Calculated properties

trigonal HfTlCsF₆ (P3m1) was studied in HSE06@PBE, where its calculated band gap equals 7.21 eV.